Computed values

The reaction Ru(tmm)(CO)3 → Ru(CO)3* + tmm* (Ru(tmm)(CO)3 = tricarbonyl(trimethylenemethane)ruthenium) at a full inhibitor layer of butanoic acid (bound by nPrCOOH → C4H7O2* + ½ H2; 6.1 per nm²) on clean Cu(111) (1.48 nm² supercell, gas pressure 10 Pa) was studied in transition-state theory on r²SCAN+rVV10 (remark: not checked against measurements; a surface atom is drawn up, over an unknown barrier; from a constrained structure, not a true saddle; its electronic state is in doubt; the inhibitors move aside, over an unknown barrier; with estimated vibrations), where its Arrhenius activation energy of the reaction from the adsorbed state at 250 °C equals 3.82 eV, its log10 of the frequency factor for reaction of the adsorbed molecule in s⁻¹ at 250 °C equals 13.3, its decadic logarithm of the rate coefficient in s⁻¹ for reaction out of the adsorbed state at 250 °C equals -23.5 and its log10 of the reactive sticking coefficient at 250 °C equals -38.3.